First-principles data

## SiO2 on Si0.5Ge0.5(001) strained to Si, Si dangling bond (backed by two Si and one Ge, a model of the Pb1 centre) near the interface, 1.0 Å into the Si0.5Ge0.5 from interface 1, total charge 0, reaction: Si• + H2O → Si-OH + H
r2SCAN + harmonic transition-state theory results
remark: one path at one site in one model; the released atom ends up bonded, not free; an end point may not be fully relaxed; the products have a lower arrangement; the end differs between HSE06 and r2SCAN; only H's modes are counted; no tunnelling; not checked against measurements
kinetic isotope effect on the reverse rate, hydrogen over deuterium (at 125 °C): 2.4
kinetic isotope effect on the reverse rate, hydrogen over deuterium (at 400 °C): 1.8

## N vacancy near the interface of SiO2 on polar Al0.25Ga0.75N surfaces, 0.7 Å into the Al0.25Ga0.75N from interface 2, the N face, (000-1), of Al0.25Ga0.75N against SiO2, total charge +2, reaction: H in the N vacancy → the vacancy + H on a nearby anion
r2SCAN + harmonic transition-state theory results
remark: one path at one site in one model; may include a change elsewhere in the stack; the products have a lower arrangement; only H's modes are counted; no tunnelling; not checked against measurements
kinetic isotope effect on the reverse rate, hydrogen over deuterium (at 125 °C): 3.9
kinetic isotope effect on the reverse rate, hydrogen over deuterium (at 400 °C): 2.4

## dangling bond on an As atom back-bonded to two Ga atoms close to the As-terminated GaAs(001)/Al2O3 interface, 0.7 Å into the GaAs from interface 1, the upper As-terminated (001) face of GaAs against Al2O3, total charge 0, reaction: As-H + H′2 → As-H′ + HH′
r2SCAN + harmonic transition-state theory results
remark: one path at one site in one model; an end point may not be fully relaxed; more than one step, with one saddle converged; the path dips below its end; only H's modes are counted, with one too many at the saddle; no tunnelling; not checked against measurements
kinetic isotope effect on the reverse rate, hydrogen over deuterium (at 125 °C): 2.2
kinetic isotope effect on the reverse rate, hydrogen over deuterium (at 400 °C): 1.4

## Ge DB backed by three Ge atoms near the Ge(001)/Al2O3 interface, 0.7 Å into the Ge from interface 1, the upper (001) face of Ge against Al2O3, total charge 0, reaction: Ge-H → bare Ge + H on a nearby anion
r2SCAN + harmonic transition-state theory results
remark: one path at one site in one model; only H's modes are counted, with one too many at the saddle; no tunnelling; not checked against measurements
kinetic isotope effect on the reverse rate, hydrogen over deuterium (at 125 °C): 3.5
kinetic isotope effect on the reverse rate, hydrogen over deuterium (at 400 °C): 1.9

## an O vacancy near the interface of SiO2 on the polar faces of 4H-SiC (model 3), 1.9 Å into the amorphous SiO2 from interface 1, the Si face, (0001), of 4H-SiC against SiO2, total charge 0, reaction: Si-Si + H2 → Si-H + H-Si
r2SCAN + harmonic transition-state theory results
remark: one path at one site in one model; only H's modes are counted; no tunnelling; not checked against measurements
kinetic isotope effect on the reverse rate, hydrogen over deuterium (at 125 °C): 2.7
kinetic isotope effect on the reverse rate, hydrogen over deuterium (at 400 °C): 1.9

## Si DB backed by three Si atoms near the Si(001)/HfSiO4 interface, 0.6 Å into the Si from interface 1, the upper (001) face of Si against HfSiO4, total charge +1, reaction: Si-H + H in a bond of the channel → bare Si + H2
r2SCAN + harmonic transition-state theory results
remark: one path at one site in one model; the H2 is bound to the site; only H's modes are counted; no tunnelling; the same calculation in HSE06 missed its lab check
kinetic isotope effect on the reverse rate, hydrogen over deuterium (at 125 °C): 2.3
kinetic isotope effect on the reverse rate, hydrogen over deuterium (at 400 °C): 2.0

## O vacancy near the interface of amorphous SiO2 on monolayer MoS2, 3.2 Å into the amorphous SiO2 from interface 1, total charge 0, reaction: Si-Si + H2O → Si-OH + H-Si
r2SCAN+rVV10 + harmonic transition-state theory results
remark: one path at one site in one model; an end point may not be fully relaxed; may include a change elsewhere in the stack; only H's modes are counted, with one too many at the saddle; no tunnelling; not checked against measurements
kinetic isotope effect on the reverse rate, hydrogen over deuterium (at 125 °C): 0.9
kinetic isotope effect on the reverse rate, hydrogen over deuterium (at 400 °C): 0.9